Bi₄Li₂I in R3̄m, no. 166 / r²SCAN+rVV10 / density: 7.57 g/cm^3 / E_hull (compound itself excluded from the hull): 129 meV/atom / crystal binding energy relative to isolated atoms: 2.51 eV per atom / electronic density of states at the Fermi level N(EF): 0.39 per eV per atom